{"compound": "MgHgS2", "space_group": "C2/m", "method": "HSE06", "net magnetic moment [μB/atom]": 0.00}